Computed values

rhombohedral MgZn2Cr3O8 (space group R-3m, rhombohedral) by r2SCAN+U => net spin moment 0.57 μB per atom
tetragonal VCuAu (space group P4/nmm, tetragonal) by r2SCAN => net spin moment 0.00 μB per atom
monoclinic C6H12ClCuNO5 (space group Cc, monoclinic) by r2SCAN+rVV10 => net spin moment 0.04 μB per atom
orthorhombic Ba2CoO4 (space group Cmcm, orthorhombic) by r2SCAN+U => net spin moment 0.00 μB per atom